DFT results

| formula | theory | remark | thermochemical threshold energy at 0 K [eV] |
|---|---|---|---|
| gas-phase DEA pathway of SiH2(NH2)2 with SiH2(NH2)⁻ as the ionic fragment and NH2 as the neutral fragment | B2GP-PLYP-D3(BJ)//ωB97X-D3(BJ) | not checked against measurements | 3.66 |
| gas-phase dissociative ionization e⁻ + MoCpH2 → MoH2⁺ (rearranged) + Cp + 2 e⁻ | B2GP-PLYP-D3(BJ)//ωB97X-D3(BJ) | not checked against measurements | 10.60 |
| the gas-phase dissociative ionization e⁻ + InH3(OMe2) → InH3⁺ (as loosely held pieces) + Me2O + 2 e⁻ | PBE0-D3(BJ)//ωB97X-D3(BJ) | not checked against measurements | 9.99 |
| the gas-phase dissociative electron attachment e⁻ + SiHFClI → SiHFCl⁻ + I | ωB97M-V//ωB97X-D3(BJ) | not checked against measurements | 1.07 |
| electron-attachment-induced fragmentation of vapor-phase MoCl4Br into MoCl4⁻ and neutral Br | PBE0-D3(BJ)//ωB97X-D3(BJ) | not checked against measurements | -1.41 |
| the gas-phase dissociative electron attachment e⁻ + Cr(PF3)2 → Cr(PF3)⁻ + PF3 | r²SCAN-D4//ωB97X-D3(BJ) | not checked against measurements | -0.17 |
| electron-induced dipolar dissociation (DD) of an isolated Fe(OH) molecule into Fe⁺ and [OH]⁻ | r²SCAN-D4//ωB97X-D3(BJ) | not checked against measurements; a ground state's spin is unsure | 9.87 |
| gas-phase dissociative ionization e⁻ + InMe2(NCO) → InMe2⁺ + NCO + 2 e⁻ | ωB97M-V//ωB97X-D3(BJ) | not checked against measurements | 9.99 |
| gas-phase dissociative ionization e⁻ + SiEtF3 → SiEtF2 + F⁺ + 2 e⁻ | r²SCAN-D4//ωB97X-D3(BJ) | not checked against measurements | 24.40 |
| gas-phase dissociative electron attachment e⁻ + Nb(NtBu)Cl → NbCl + NtBu⁻ | ωB97M-V//ωB97X-D3(BJ) | not checked against measurements | 5.03 |
| gas-phase dissociative electron attachment e⁻ + Ti(tBu)Cl3 → Ti(tBu)Cl2 + Cl⁻ | r²SCAN-D4//ωB97X-D3(BJ) | not checked against measurements | 1.00 |
| Cl⁺ fragment ion production via e⁻ + RhCl(CO) → Rh(CO) + Cl⁺ + 2e⁻ in the gas phase | PBE0-D3(BJ)//ωB97X-D3(BJ) | not checked against measurements; a ground state's spin is unsure | 16.37 |